First-principles data

With r²SCAN, we obtain for LaCoAl in C2/m, monoclinic a bulk resistivity at room temperature of 71 uOhm cm.
With r²SCAN, we obtain for Zr2Ta2Pt in I4/mmm, tetragonal a bulk resistivity at room temperature of 29 uOhm cm.
With r²SCAN, we obtain for LuAg2In in Fm-3m, cubic (constrained to the ScAg2In lattice) a bulk resistivity at room temperature of 15 uOhm cm.
Calculations on HfNb2Mo in Immm with r²SCAN yield a bulk resistivity at room temperature of 22 uOhm cm.
Calculations on Nb5Mo in P4/mmm with r²SCAN yield a bulk resistivity at room temperature of 17 uOhm cm.
Calculations on HfTi2NbN4 in P3m1, trigonal with r²SCAN yield a bulk resistivity at room temperature of 67 uOhm cm.
Calculations on TiIr7 in Fm-3m, cubic with r²SCAN yield a bulk resistivity at room temperature of 9 uOhm cm.
Calculations on YScCTe in P-6m2, hexagonal with r²SCAN (remark: doubtful) yield a bulk resistivity at room temperature of 82 uOhm cm.
With r²SCAN, we obtain for RuZn2 in P4/mmm, tetragonal a bulk resistivity at room temperature of 17 uOhm cm.
Calculations on IrPd3 in Pm-3m, cubic with GGA-PBEsol yield a bulk resistivity at room temperature of 6 uOhm cm.
With GGA-PBEsol, we obtain for Hf3ZrC2N2 in P4/mmm, tetragonal a bulk resistivity at room temperature of 14 uOhm cm.
With r²SCAN, we obtain for TiHfC2 in R-3m a bulk resistivity at room temperature of 14 uOhm cm.
With r²SCAN, we obtain for Hf3N2 in R-3m, rhombohedral (constrained to the Ti3N2 lattice) a bulk resistivity at room temperature of 36 uOhm cm.
With GGA-PBEsol, we obtain for WNbSiN in Pmm2 a bulk resistivity at room temperature of 27 uOhm cm.
With r²SCAN, we obtain for SrNiCuSi in P63mc a bulk resistivity at room temperature of 12 uOhm cm.
With GGA-PBEsol, we obtain for Y2MgAl in P4/mmm, tetragonal (constrained to the Y2ZnAl lattice) a bulk resistivity at room temperature of 54 uOhm cm.